Crystal & Case & Theory & Remark & Result \\
\hline
clean monoclinic ZrO$_2$(001) surface & etch step *OH + *OH → *O + H2O(g) (H2O forming from OH and a neighbouring OH; once the site has reacted with 2 HCl), cell area 1.07 nm² & r2SCAN+rVV10 & the surface is metastable, as it has a lower form & O-H distance at the transition state (a bond that the reaction forms) 1.13 Å; oxygen–hydrogen separation in the transition state for the bond that breaks 1.32 Å; O-Zr distance at the TS (shorter of the two bonds cleaved) 2.22 Å; transition-state O-Zr bond length, longer of the two bonds broken 3.70 Å; TS imaginary frequency (lower bound) 324 cm⁻¹ \\
monoclinic (P21/c) HfO2 with Sr on 3.12% of the cation sites and W on 3.12% of the cation sites & stress-free, one quasi-random Hf30SrWO64 cell & DFT-r2SCAN & - & ε$_r$^S (static, mean) 18.6; smallest principal component of the clamped static dielectric tensor 15.1; middle eigenvalue of the static dielectric tensor at fixed strain 19.4; highest principal component of the static clamped-strain permittivity 21.2 \\
interstitial H near the interface of SiO2 on Si(111) & 0.1 Å into the amorphous SiO2 from interface 1, bonded to 2 Si at charge +1, bonded to 1 Si at charge -1 & DFT-HSE06 & one site in one model; this method missed its lab check & isotropic hyperfine coupling constant A$_{iso}$ of the 29Si nucleus with the most spin density, charge state 0 -232.8 MHz \\
β-Si3N4(0001) with 6.0 NH2 and 6.0 NH per nm², then modified (NH2 replaced by F: 0.7 per nm²) & recoil ejection of SiF from the surface, T = 0 K, supercell area 1.50 nm², one trajectory following a 21.81 eV outward normal recoil of the whole SiF species, with its Si atom 2.32 Å deeper than the topmost atom and 3 Si–N bonds to the surface & r2SCAN molecular dynamics & - & magnetization integrated over the atomic spheres of the SiF at 5.73 fs 0.00 μB; magnetization integrated over the atomic spheres of the SiF at 11.62 fs 0.00 μB; magnetization integrated over the atomic spheres of the SiF at 18.99 fs 0.20 μB; magnetization integrated over the atomic spheres of the SiF at 27.11 fs 0.30 μB; magnetization integrated over the atomic spheres of the SiF at 37.54 fs 0.05 μB; magnetization integrated over the atomic spheres of the SiF at 47.81 fs 0.01 μB \\